{"compound": "Ta3MoVSe10", "space_group": "R3m", "system": "neutral Se vacancy (site 2 of 10), 45-atom cell, from the pure elements", "method": "DFT (LDA)", "remark": "doubtful: it includes the strain energy of another functional's geometry", "formation energy [eV]": 1.48}
{"compound": "Fe3GeTe2", "space_group": "No. 194", "system": "neutral interstitial Te (Te_i), 36-atom cell, from the pure elements", "method": "SevenNet-l3i5 (machine-learned potential)", "remark": "doubtful: it includes the strain energy of another functional's geometry", "formation energy [eV]": 1.94}
{"compound": "Hf2Fe3Sn", "space_group": "P63/mmc", "system": "neutral Hf vacancy, 36-atom cell, from the pure elements", "method": "r2SCAN+rVV10", "remark": "doubtful: it includes the strain energy of another functional's geometry", "formation energy [eV]": 3.39}
{"compound": "Fe3PtPd3Ni5 intermetallic", "space_group": "No. 6", "system": "neutral Ni on the Pd site (Ni_Pd) (next to 4 Fe, 3 Ni, 3 Pd and 2 Pt), 24-atom cell, from the pure elements", "method": "DFT (PBEsol)", "formation energy [eV]": 0.03}
{"compound": "NbMnRuIr", "space_group": "F-43m", "system": "neutral Nb-on-Ru antisite, 32-atom cell, from the pure elements", "method": "DFT (r2SCAN)", "formation energy [eV]": 0.86}
{"compound": "Al4Ga4P5As3", "space_group": "No. 25", "system": "neutral interstitial As (As_i), 32-atom cell, from the pure elements", "method": "DFT (r2SCAN)", "remark": "doubtful: the cell, or its vacuum, may be too small for this result", "formation energy [eV]": 3.66}
{"compound": "Ta7Mo intermetallic", "space_group": "No. 47", "system": "neutral Mo on the Ta site (Mo_Ta) (site 4 of 5), 32-atom cell, Mo-rich", "method": "DFT (r2SCAN)", "formation energy [eV]": -0.24}
{"compound": "tantalum nickel silicide (TaNiSi)", "space_group": "No. 62", "system": "neutral Ni on the Ta site (Ni_Ta), 24-atom cell, from the pure elements", "method": "PET-OMat-S (machine-learned potential)", "formation energy [eV]": 1.50}
{"compound": "La2Rh3Au intermetallic", "space_group": "No. 166", "system": "neutral Rh on the La site (Rh_La), 24-atom cell, from the pure elements", "method": "DFT (r2SCAN)", "formation energy [eV]": 2.03}
{"compound": "InSb3S2Te4", "space_group": "No. 1", "system": "neutral vacant Te site (Va_Te) (next to 1 S, 3 Sb and 2 Te), 30-atom cell, from the pure elements", "method": "rVV10", "formation energy [eV]": 1.07}
{"compound": "YGaAl2 intermetallic", "space_group": "No. 123", "system": "neutral vacant Al site (Va_Al), 32-atom cell, from the pure elements", "method": "r2SCAN+SOC", "formation energy [eV]": 0.86}
{"compound": "Ru3CuAl4 intermetallic", "space_group": "No. 47", "system": "neutral vacant Cu site (Va_Cu), 32-atom cell, from the pure elements", "method": "r2SCAN+SOC", "remark": "doubtful: it includes the strain energy of another functional's geometry", "formation energy [eV]": 1.12}
{"compound": "magnesium cadmium zinc oxide (MgCdZn4O6)", "space_group": "No. 143", "system": "neutral Mg on the Zn site (Mg_Zn) (site 1 of 2), 36-atom cell, from the pure elements", "method": "DFT (LDA)", "remark": "doubtful: it includes the strain energy of another functional's geometry", "formation energy [eV]": -2.22}
{"compound": "SnGe8Si3", "space_group": "No. 6", "system": "neutral Si on the Ge site (Si_Ge) (site 8 of 8), 24-atom cell, from the pure elements", "method": "DFT (r2SCAN)", "formation energy [eV]": 0.03}
{"compound": "Sc3ZrGa12 intermetallic", "space_group": "No. 123", "system": "neutral vacant Sc site (Va_Sc) (site 1 of 2), 32-atom cell, from the pure elements", "method": "PET-OMAD-S (machine-learned potential)", "formation energy [eV]": 2.44}
{"compound": "GaAl7P7As", "space_group": "Cm", "system": "neutral P vacancy (site 7 of 7), 32-atom cell, from the pure elements", "method": "r2SCAN+D3(BJ)-ATM", "formation energy [eV]": 4.19}
{"compound": "Ti2WMoTe8", "space_group": "Pmm2", "system": "neutral Li interstitial, 24-atom cell, from the pure elements", "method": "optB88-vdW", "remark": "doubtful: it includes the strain energy of another functional's geometry", "formation energy [eV]": -1.04}
{"compound": "BaAu3Bi3 intermetallic", "space_group": "No. 176", "system": "neutral vacant Bi site (Va_Bi), 28-atom cell, from the pure elements", "method": "DFT (PBEsol)", "formation energy [eV]": 1.17}
{"compound": "hafnium cobalt nickel silicide (Hf2CoNi3Si4)", "space_group": "No. 115", "system": "neutral Ni on the Hf site (Ni_Hf), 40-atom cell, from the pure elements", "method": "DFT (r2SCAN)", "formation energy [eV]": 3.49}
{"compound": "nickel tin telluride (NiSnTe4)", "space_group": "No. 10", "system": "neutral vacant Te site (Va_Te) (next to 2 Ni), 24-atom cell, from the pure elements", "method": "hybrid DFT (HSE06)", "remark": "doubtful: it includes the strain energy of another functional's geometry", "formation energy [eV]": 0.29}
{"compound": "hafnium palladium silicide (HfPdSi)", "space_group": "No. 62", "system": "neutral interstitial Pd (Pd_i), 24-atom cell, from the pure elements", "method": "hybrid DFT (HSE06)", "remark": "doubtful: it includes the strain energy of another functional's geometry", "formation energy [eV]": 4.28}
{"compound": "La3Au8Al3 intermetallic", "space_group": "No. 2", "system": "neutral vacant La site (Va_La) (8-fold site), 28-atom cell, from the pure elements", "method": "PET-OMat-S (machine-learned potential)", "formation energy [eV]": 3.07}
{"compound": "Cd2OS", "space_group": "No. 36", "system": "neutral vacant Cd site (Va_Cd) (4-fold site), 32-atom cell, from the pure elements", "method": "DFT (PBEsol)", "formation energy [eV]": 3.75}
{"compound": "LaLiC2O6", "space_group": "No. 15", "system": "neutral interstitial O (O_i), 40-atom cell, from the pure elements", "method": "DFT (PBEsol)", "formation energy [eV]": 1.57}
{"compound": "Mg4YPt2", "space_group": "P42/mnm", "system": "neutral Pt vacancy, 28-atom cell, from the pure elements", "method": "rev-vdW-DF2", "remark": "doubtful: it includes the strain energy of another functional's geometry", "formation energy [eV]": 2.54}
{"compound": "thorium osmium silicide (ThOsSi3)", "space_group": "No. 107", "system": "neutral vacant Si site (Va_Si) (5-fold site), 25-atom cell, from the pure elements", "method": "hybrid DFT (HSE06)", "remark": "doubtful: it includes the strain energy of another functional's geometry", "formation energy [eV]": 2.00}
{"compound": "NbMoSi", "space_group": "Pnma", "system": "neutral Mo vacancy, 24-atom cell, from the pure elements", "method": "DFT (PBEsol)", "formation energy [eV]": 1.52}
{"compound": "HfZrV4 intermetallic", "space_group": "No. 216", "system": "neutral Hf on the vanadium site (Hf_V), 24-atom cell, from the pure elements", "method": "DFT (LDA)", "remark": "doubtful: it includes the strain energy of another functional's geometry", "formation energy [eV]": 0.15}
{"compound": "SrMg2In9 intermetallic", "space_group": "No. 123", "system": "neutral Sr on the In site (Sr_In) (site 3 of 4), 24-atom cell, from the pure elements", "method": "hybrid DFT (HSE06)", "remark": "doubtful: it includes the strain energy of another functional's geometry", "formation energy [eV]": -0.39}
{"compound": "TiPd4", "space_group": "I4/m", "system": "neutral Ti-on-Pd antisite, 30-atom cell, Pd-rich", "method": "DFT (PBEsol)", "formation energy [eV]": 1.42}
{"compound": "Al3Ga2As4Sb", "space_group": "No. 44", "system": "neutral H in an interstitial position (H_i), 30-atom cell, from the pure elements", "method": "SCAN+rVV10", "remark": "doubtful: it includes the strain energy of another functional's geometry", "formation energy [eV]": 1.85}
{"compound": "magnesium lanthanum palladium silicide (MgLaPdSi2)", "space_group": "No. 119", "system": "neutral H in an interstitial position (H_i), 25-atom cell, from the pure elements", "method": "PET-OMAD-S (machine-learned potential)", "remark": "doubtful: a label or description may not fit the structure that was computed", "formation energy [eV]": 0.14}